Q: What does vdW-DF-cx give for HfTeH₂ [No. 160] (remark: doubtful: the gap is so narrow that the bands may be inverted)?
A: The me* is 0.28 m_e.

Task: estimate the HSE06 result for IrVGe [No. 216] (on the lattice of VCoGe).
Answer: calculated electronic band gap 1.08 eV